First-principles data

[r2SCAN] (010) titanium(IV) oxide-II surface (No. 60), 5.6 Å film: mean distance to the nearest neighbour = 1.835 Å, distance between the film's outermost nuclei = 4.329 Å, shortest distance between two atoms = 1.808 Å
[PBE+D3(BJ)] Al3GaN4 (P63mc) (remark: doubtful: it includes the strain energy of another functional's geometry): energy of mixing from GaN and AlN in the P63mc structure = 1.319 meV/atom
[LDA] CN2NbTa2 (No. 38) (remark: doubtful: it includes the strain energy of another functional's geometry): formation energy = -1.12 eV per atom
[PBE] ClCsO3 (No. 31): formation energy = -0.76 eV per atom [expt.: ClCsO3 (R3m): formation enthalpy = -395.8 kJ/mol (single crystal, 298 K)]
[r2SCAN] gamma-HMnO2: largest spin moment on one atom = 3.207 μB
[PET-MAD-S 1.6+D3(BJ) (machine-learned potential)] (11-20) ordered Cd0.5Hg0.5S0.5Te0.5 surface (No. 156), 8.9 Å film: surface energy = 0.26 J/m²
[r²SCAN+D3(BJ)] SSb6Se2Te6 (No. 8), neutral S self-interstitial (S(i)), 30-atom cell: computed widest gap near the Fermi level = 0.455 eV, computed gap between filled and empty levels = 0.455 eV
[r²SCAN+D4] lanthanum hexaboride (No. 221), Ba-on-La substitution (BaLa), 1 in 8: density of states within about 0.4 eV of the Fermi level = 0.124 states/eV per atom